1. low-density non-crystalline InGaZnO₄ (mass density 5.24 g/cm³), O atom (bonded to 2 Ga and 1 Zn; 3.30 Å from the defect) at interstitial H (charge -1; as a hydroxyl; nearest metals In at 2.6 Å, Zn at 2.6 Å, Ga at 3.0 Å, Ga at 3.0 Å and Ga at 3.1 Å): HSE06 on r2SCAN geometries (remark: such values missed their lab check; a learned potential made the glass; metals trap two of the electrons, and in HSE06 such forms are almost never as stable as charge +1; the sign means little, as η is near 1) ¹⁷O C_Q 4.12 MHz
2. indium zinc oxide (amorphous, 1 In per 3 Zn), O atom (bonded to 1 In and 3 Zn; 1.82 Å from the defect) at an O vacancy (charge +2; the missing O was bonded to 2 In and 2 Zn; nearest metals In at 1.6 Å, Zn at 2.8 Å, In at 2.8 Å, Zn at 3.2 Å and Zn at 3.2 Å): r²SCAN (remark: such values missed their lab check; a learned potential made the glass; includes a lasting rearrangement of the glass; the sign means little, as η is near 1) ¹⁷O C_Q 4.15 MHz, EFG asymmetry parameter η 0.99
3. amorphous phase of In-Ga-Zn-O with 1:3:2 cation stoichiometry, O atom (bonded to 2 Ga and 1 Zn; 2.97 Å from the defect) at interstitial H (charge -1; as H on metal; nearest metals Zn at 1.7 Å, Zn at 2.1 Å, Ga at 2.5 Å, In at 3.2 Å and Zn at 3.4 Å): r²SCAN (remark: such values missed their lab check; a learned potential made the glass; usually not the lowest form at this charge) ¹⁷O C_Q 4.42 MHz, EFG asymmetry parameter η 0.31
4. amorphous phase of In-Ga-Zn-O with 2:2:1 cation stoichiometry, O atom (bonded to 1 In, 2 Ga and 1 Zn; 2.56 Å from the defect) at interstitial H (charge +1; as a hydroxyl; nearest metals Ga at 2.3 Å, Ga at 2.3 Å, Zn at 2.4 Å, Zn at 2.5 Å and In at 2.6 Å): r²SCAN (remark: such values missed their lab check; a learned potential made the glass; includes a lasting rearrangement of the glass; the sign means little, as η is near 1) ¹⁷O C_Q 3.94 MHz, EFG asymmetry parameter η 0.99
5. indium gallium oxide (amorphous, 1 In per 2 Ga), O atom (bonded to 1 In and 2 Ga at 1.85 to 2.28 Å), defect-free, melt-quenched sample 1: r2SCAN with semicore states (remark: such values missed their lab check; a learned potential made the glass) ¹⁷O C_Q 4.38 MHz
6. amorphous phase of In-Ga-Zn-O with 2:1:1 cation stoichiometry, O atom (bonded to 2 In and 2 Zn at 1.94 to 2.10 Å), defect-free, melt-quenched sample 4: r2SCAN with semicore states (remark: such values missed their lab check; a learned potential made the glass) ¹⁷O C_Q 1.68 MHz
7. indium gallium oxide (amorphous, 3 In per 1 Ga), O atom (bonded to 2 In and 1 Ga; 3.89 Å from the defect) at an O vacancy holding two H (charge +2; as one H on metal and a hydroxyl; the missing O was bonded to 2 In and 2 Ga; nearest metals Ga at 2.0 Å, In at 2.2 Å, Ga at 2.2 Å, In at 2.7 Å and Ga at 3.4 Å): LAK on r2SCAN geometries (remark: such values missed their lab check; a learned potential made the glass) ¹⁷O C_Q 4.30 MHz
8. amorphous In-Ga-Zn oxide (In:Ga:Zn = 1:2:1), O atom (bonded to 2 Ga and 1 Zn; 3.80 Å from the defect) at interstitial H (charge -1; as H on metal; nearest metals Ga at 1.5 Å, Ga at 2.7 Å, In at 2.8 Å, Ga at 3.0 Å and Ga at 3.0 Å): LAK on r2SCAN geometries (remark: such values missed their lab check; a learned potential made the glass; usually not the lowest form at this charge; includes a lasting rearrangement of the glass) ¹⁷O C_Q 5.31 MHz
9. In₂O₃ in the amorphous phase, O atom (bonded to 4 In; 2.87 Å from the defect) at interstitial H (charge +1; as a hydroxyl; nearest metals In at 2.6 Å, In at 2.6 Å, In at 2.8 Å, In at 2.8 Å and In at 3.5 Å): LAK on r2SCAN geometries (remark: such values missed their lab check; a learned potential made the glass) ¹⁷O C_Q -1.81 MHz
10. amorphous phase of In-Ga-Zn-O with 3:1:2 cation stoichiometry, O atom (bonded to 3 Ga; 3.04 Å from the defect) at an O vacancy (charge +2; the missing O was bonded to 2 In and 1 Ga; nearest metals In at 2.3 Å, In at 2.4 Å, Ga at 2.6 Å, Zn at 3.4 Å and Ga at 3.5 Å): HSE06 on r2SCAN geometries (remark: such values missed their lab check; a learned potential made the glass) ¹⁷O C_Q 6.71 MHz
11. gallium zinc oxide (amorphous, 5 Ga per 1 Zn), O atom (of a hydroxyl; neighbours Ga at 1.89 Å (which has 5 O), Ga at 1.94 Å (3 O); H at 0.970 Å; 0.97 Å from the defect) at interstitial H (charge -1; as a hydroxyl; nearest metals Ga at 2.4 Å, Ga at 2.4 Å, Zn at 2.9 Å, Ga at 2.9 Å and Ga at 3.3 Å): HSE06 on r2SCAN geometries (remark: such values missed their lab check; a learned potential made the glass; metals trap two of the electrons, and in HSE06 such forms are almost never as stable as charge +1) ¹⁷O C_Q 7.98 MHz, EFG asymmetry parameter η 0.73
12. amorphous phase of In-Ga-Zn-O with 3:1:1 cation stoichiometry, O atom (bonded to 2 In and 1 Zn; 2.14 Å from the defect) at interstitial H (charge +1; as a hydroxyl; nearest metals Ga at 2.5 Å, Zn at 2.6 Å, In at 2.7 Å, In at 2.9 Å and In at 3.1 Å): HSE06 on r2SCAN geometries (remark: such values missed their lab check; a learned potential made the glass) ¹⁷O C_Q 3.30 MHz